Simulation summary

## Al(CH₃CH(CH₃)O)(CH₃)₂ + CH₃CH₂OH → Al(CH₃CH(CH₃)O)(CH₃CH₂O)(CH₃) + CH₄ (gas phase)
PBE0-D3(BJ)//ωB97X-D3(BJ) results
remark: the same calculation in ωB97M-V missed its lab check on activation energies
enthalpy of activation at 298 K (singlet pathway, from separated reactants): -25.5 kJ mol⁻¹

## the reaction AlCpI2* → AlI2* + (Cp)* on Al/Ir-terminated IrAl(110)
optB88-vdW//rev-vdW-DF2 results
remark: the same calculation in rev-vdW-DF2 missed its lab check; an adsorbate's ring lies on the surface, and has nearly left its metal; further bonds break past the saddle
transition-state energy relative to the adsorbed reactant: 0.67 eV

## isolated Ta adatom on the clean p(2×2) buckled-dimer Ge(100) surface
HSE06+D3(BJ)//r2SCAN+rVV10 results
remark: the same calculation in r2SCAN+rVV10 missed its lab check on metal adatoms; it lies within the top layers, so is no ordinary adatom; the program warned about an electronic state
energy change on adsorbing an isolated atom on the surface (negative if bound): -6.294 eV

## interstitial O in amorphous In-Zn oxide (In:Zn = 1:1), at a site where it rests at charge 0 as a peroxide ion, with O bonded to Zn at 1.96 Å, Zn at 2.09 Å, and O bonded to Zn at 2.06 Å, In at 2.13 Å
HISS results
remark: a learned potential made the glass; not checked against measurements, and a related check on crystals missed; a single hole may be bound too weakly; one site in one model
U_eff: -1.60 eV